First-principles data

At the PBEsol level, a Si substitutional on As in As1 U1 (Pm-3m) (substitution level 1/16) shows a density of states within about 0.4 eV of the Fermi level of 2.218 states/eV per atom, a spin polarisation near the Fermi level of 75.64 %, a net spin moment of the cell of 41.83 μB and a largest spin moment on one atom of 2.156 μB.
According to LDA, a neutral vacant La site (site 3 of 3) in Bi2 La7 N2 Sb1 (I4/mmm) (simulation box of 24 atoms) has a density of states within about 0.4 eV of the Fermi level of 0.663 states/eV per atom.
At the r2SCAN+SOC level, Y5Rh2Pd (Fmmm) shows a density of states within about 0.4 eV of the Fermi level of 0.804 states/eV per atom.
At the r2SCAN level, a neutral Cu-on-Y antisite defect in Cu1 Ge4 Pt3 Y2 (P-4m2) (simulation box of 30 atoms) shows a density of states within about 0.4 eV of the Fermi level of 0.406 states/eV per atom.